DFT results

Hf1 Se2 Sn1 Te2 [P-3m1, no. 164] was studied in rVV10, where its bulk elastic modulus equals 32 GPa.
Al2 As1 Sb1 [P-4m2, no. 115] was studied in GAM, where its bulk elastic modulus equals 52 GPa.
B4 Ti1 Y1 [Immm, no. 71] was studied in DFT-PBEsol, where its bulk elastic modulus equals 208 GPa.
Pb1 S3 Se1 Zn2 [Cm, no. 8] was studied in DFT-PBEsol, where its bulk elastic modulus equals 35 GPa.
Nb1 Ta3 W4 [P4/mmm, no. 123] was studied in DFT-HSE06, where its bulk elastic modulus equals 259 GPa.
P2 Ti1 W1 [P-3m1, no. 164] was studied in DFT-PBEsol, where its bulk elastic modulus equals 198 GPa.
F4 O2 Rb2 Te1 [I4/m, no. 87] was studied in SevenNet-l3i5 (machine-learned potential), where its bulk elastic modulus equals 10 GPa.
Ga4 In1 Sb5 [Imm2, no. 44] was studied in PET-OMat-S (machine-learned potential), where its bulk elastic modulus equals 41 GPa.